DFT results

Q: What does r2SCAN meta-GGA give for Heusler Ru2MnGa (Fm-3m)?
A: The max. atomic moment is 3.02 μB, the saturation magnetization is 0.00 T, the magnitude of the spin polarization at the Fermi level is 0.00 % and the min(E_non-FM) − EFM is -46 meV per magnetic atom.